{"compound": "4H-SiC", "space_group": "P63mc", "system": "interstitial P, 4H polytype, charge +3, no free-carrier scattering, 1e20 defects/cm³", "method": "PBEsol (partly with r2SCAN force constants) + T-matrix and Boltzmann transport", "remark": "the same calculation in r2SCAN missed its lab check on dopants that give free carriers; the defect's scattering is probably a little low; from a small supercell, whose images affect the defect strongly; the force constants are rough", "⟨τ_ph-def⁻¹⟩ at 2 THz [ns⁻¹]": 0.18, "⟨τ_ph-def⁻¹⟩ at 3 THz [ns⁻¹]": 1.0, "⟨τ_ph-def⁻¹⟩ at 4 THz [ns⁻¹]": 3.8, "⟨τ_ph-def⁻¹⟩ at 6 THz [ns⁻¹]": 46, "⟨τ_ph-def⁻¹⟩ at 8 THz [ns⁻¹]": 140, "⟨τ_ph-def⁻¹⟩ at 12 THz [ns⁻¹]": 150}